Calculations on a neutral Ga-on-In antisite (next to 1 In and 3 Se) in In2GaSe3 in C2/m (36-atom cell, from the pure elements) with r2SCAN+D3(BJ)-ATM (remark: doubtful: it includes the strain energy of another functional's geometry) yield an E_f of 0.04 eV.

Calculations on neutral Ni_Ir in rhombohedral Ir₃NiB₃ in R3̄ (28-atom supercell, elemental reference states) with HSE06 (remark: doubtful: it includes the strain energy of another functional's geometry) yield an E_f of 0.38 eV.

With optB88-vdW, we obtain for neutral Vac_Te (site 3 of 4) in trigonal Zr₂TaNbTe₈ in P3̄m1 (36-atom supercell, elemental reference states) (remark: doubtful: it includes the strain energy of another functional's geometry) an E_f of 2.56 eV.

Calculations on a neutral Se interstitial in Sc8Se3S4 in C2/m (30-atom cell, from the pure elements) with PET-OMAD-S (machine-learned potential) yield an E_f of -3.51 eV.

Calculations on neutral Vac_Se (site 1 of 3) in monoclinic Zn₂SSe in Cm (36-atom supercell, elemental reference states) with rVV10 (remark: doubtful: it includes the strain energy of another functional's geometry) yield an E_f of 2.98 eV.

With HSE06, we obtain for a neutral Bi-on-Na antisite (site 2 of 2) in Na4Ag2SbBi in Amm2 (32-atom cell, from the pure elements) (remark: doubtful: it includes the strain energy of another functional's geometry) an E_f of 1.49 eV.

With r2SCAN+rVV10, we obtain for a neutral Sn vacancy (site 2 of 3) in SnSi3 in P3m1 (36-atom cell, Si-rich) an E_f of 3.30 eV.

With PBEsol, we obtain for a neutral Zn vacancy in Tl2ZnSiTe4 in I-42m (32-atom cell, from the pure elements) an E_f of 1.95 eV.